formula & space group & case & theory & DFT-LDA atomic volume [A^3/atom] & LDA formation energy [eV per atom] & maximum local magnetic moment (LDA) [μ_B] \\
\hline
Cl3 Cr1 K4 Se2 & R$\bar{3}$m & compare: mixture & LDA & 24.68 & -1.546 & 2.89 \\